DFT results

| Formula | Symmetry | Theory | Remark | Formation enthalpy [eV per atom] | experimental value |
|---|---|---|---|---|---|
| Au2CuSiTe4 | I-4 | DFT-HSE06 | - | -0.11 | - |
| MnPd₂Cu | Fm3̄m | MACE-MPA-0 (machine-learned potential) | - | -0.23 | - |
| In₂Ga₂S₅Se | C2 | LAK | doubtful: it includes the strain energy of another functional's geometry | -0.68 | - |
| Sn₄SSe₃ | Pmmm | DFT-PBEsol | - | -0.45 | - |
| Sc2CS | I-42d | DFT (LDA) | - | -1.17 | - |
| LiPbNO | R3m | rSCAN | doubtful: it includes the strain energy of another functional's geometry | -0.49 | - |
| TiPtSSe₃ | Pm | optB88-vdW | - | -0.82 | - |
| InGaAl₂P₄ | P4̄2m | OFR2 | - | -0.51 | - |
| YPt₃P | P4mm | DFT-PBEsol | - | -1.05 | - |
| kesterite CZGSe | - | TM | doubtful: it includes the strain energy of another functional's geometry | -0.27 | - |
| BaLa₂Au | P4mm | DFT-PBEsol | - | -0.31 | - |
| SrMgO₂ | P4/mmm | MS-B86bl | - | -2.26 | - |
| In₂GaAl₂Sb₅ | Imm2 | DFT-r2SCAN | - | -0.24 | - |
| AgAu3In8 | Pm-3m | r2SCAN+rVV10 | doubtful: it includes the strain energy of another functional's geometry | -0.23 | - |
| CdIn2GeO6 | R3 | RPA@r2SCAN | - | -1.73 | - |
| Sc₃HfTa₂P₆ | C2/m | PET-OMAD-S (machine-learned potential) | - | -1.24 | - |
| ZrGaSe | P4/nmm | SevenNet-0 (machine-learned potential) | - | -0.98 | - |
| LaScAsTe | R3m | vdW-DF-C09 | - | -1.49 | - |
| AgNaSn2Cl6 | R3 | rSCAN | doubtful: it includes the strain energy of another functional's geometry | -1.20 | - |
| MnAg₂ | P4/nmm | SevenNet-l3i5 (machine-learned potential) | not the ground state | 0.19 | - |
| Fe₃Cu₃Sb₂As | P6̄ | optB88-vdW | not the ground state; doubtful: it includes the strain energy of another functional's geometry | 0.30 | - |
| Cu₃BiS₄ | I4̄2m | DFT-HSE06 | - | -0.24 | - |
| CoSn | P21/m | RPA@r2SCAN | - | 0.06 | CoSn (P6/mmm): formation enthalpy -7 kcal/mol (298 K) |
| HgCP₂ | P2₁/c | optPBE-vdW | - | 0.56 | - |